First-principles data

Calculations on Mn at the Σ11 (113)[1-10] STGB of Cu (fcc) (substituting for Cu, 3.14 solute atoms per nm²) with PBEsol + Landauer transport (remark: the same calculation in r2SCAN missed its lab check on pure metals' clean boundaries; what a magnetic solute adds depends strongly on the functional; may not be converged) yield a spin-up RA product of 0.166 fΩ m² and a specific resistance, ↓ spin channel only of 0.827 fΩ m².
With r2SCAN + Landauer transport, we obtain for the Mo/O/Mo sandwich with bcc (110) leads and an O coverage of 35.6 atoms/nm² (listed from the bottom up, close-packed rows parallel) (remark: this method missed its lab check on sharp joins of pure metals; an idealized interface; a lower structure may exist) a spin-up RA product of 24.2 fΩ m² and a specific resistance, ↓ spin channel only of 47.8 fΩ m².
With LDA + Landauer transport, we obtain for the L10 TiAl(101) / 7 atomic planes of Ta-terminated rock-salt TaN(111) / L10 TiAl(101) junction (listed from the bottom up, matched at 8:13:8 surface cells, strained by up to 1.2%, each crystal's close-packed rows turned from the last one's by 14° then 14°, the two leads aligned) (remark: the same calculation in r2SCAN missed its lab check on sharp joins of pure metals; an idealized interface; its magnetic state is unsure) a spin-up RA product of 4.90 fΩ m² and a specific resistance, ↓ spin channel only of 4.90 fΩ m².
Calculations on Mn at the (10-11)[1-210] symmetric tilt grain boundary in hcp Ru (substituting for Ru, 7.6 solute atoms per nm²) with LDA + Landauer transport (remark: the same calculation in r2SCAN missed its lab check on pure metals' clean boundaries; the functionals differ widely on the added resistance; what a magnetic solute adds depends strongly on the functional; the functionals differ on the solute's moment; may not be converged; its magnetic state is unsure) yield a spin-up RA product of 0.631 fΩ m² and a specific resistance, ↓ spin channel only of 0.631 fΩ m².
With r2SCAN + Landauer transport, we obtain for Mn substituting for Al at the Σ5 (210)[001] symmetric tilt grain boundary in L12 Al3Sc (0.89 solute atoms per nm²) (remark: this method missed its lab check on pure metals' clean boundaries; what a magnetic solute adds depends strongly on the functional; may not be converged) a spin-up RA product of 4.11 fΩ m² and a specific resistance, ↓ spin channel only of 3.46 fΩ m².
Calculations on the Σ13 (320) twin boundary in B20 CoSi with PBEsol + Landauer transport (remark: the same calculation in r2SCAN missed its lab check on pure metals' clean boundaries; sensitive to the cell, as the crystal has few channels; its magnetic state is unsure) yield a spin-up RA product of 94.1 fΩ m² and a specific resistance, ↓ spin channel only of 94.1 fΩ m².
Calculations on the Σ3 (112) symmetric tilt grain boundary about the [1-10] axis in CsCl-type NiAl, with Mn substituting for Ni (2.49 solute atoms per nm²) with r2SCAN + Landauer transport (remark: this method missed its lab check on pure metals' clean boundaries; what a magnetic solute adds depends strongly on the functional; may not be converged) yield a spin-up RA product of 0.580 fΩ m² and a specific resistance, ↓ spin channel only of 1.40 fΩ m².
With LDA + Landauer transport, we obtain for the Σ5 (210)[001] symmetric tilt grain boundary in fluorite CoSi2 (remark: the same calculation in r2SCAN missed its lab check on pure metals' clean boundaries; a lower structure may exist; its magnetic state is unsure) a spin-up RA product of 9.51 fΩ m² and a specific resistance, ↓ spin channel only of 9.51 fΩ m².
With r2SCAN + Landauer transport, we obtain for the Σ3 (112) symmetric tilt grain boundary about the [1-10] axis in CsCl-type RuAl, with Co substituting for Al (2.29 solute atoms per nm²) (remark: this method missed its lab check on pure metals' clean boundaries; what a magnetic solute adds depends strongly on the functional; the functionals differ on the solute's moment; may not be converged) a spin-up RA product of 1.76 fΩ m² and a specific resistance, ↓ spin channel only of 1.97 fΩ m².
Calculations on Co at the Σ5 (210)[001] symmetric tilt grain boundary in fcc Rh (substituting for Rh, 1.24 solute atoms per nm²) with LDA + Landauer transport (remark: the same calculation in r2SCAN missed its lab check on pure metals' clean boundaries; what a magnetic solute adds depends strongly on the functional; may not be converged) yield a spin-up RA product of 0.693 fΩ m² and a specific resistance, ↓ spin channel only of 0.671 fΩ m².
Calculations on the Σ7 (21-30)[0001] symmetric tilt grain boundary in hcp Ti with r2SCAN + Landauer transport (remark: this method missed its lab check; a lower structure may exist; may depend on the cell's size) yield a spin-up RA product of 5.70 fΩ m² and a specific resistance, ↓ spin channel only of 8.07 fΩ m².
Calculations on Mn substituting for Si at the (011) twin boundary in C54 TiSi2 (0.88 solute atoms per nm², with a the shortest axis and c the longest) with PBEsol + Landauer transport (remark: the same calculation in r2SCAN missed its lab check on pure metals' clean boundaries; what a magnetic solute adds depends strongly on the functional; the functionals differ on the solute's moment; may not be converged) yield a spin-up RA product of 2.29 fΩ m² and a specific resistance, ↓ spin channel only of 1.97 fΩ m².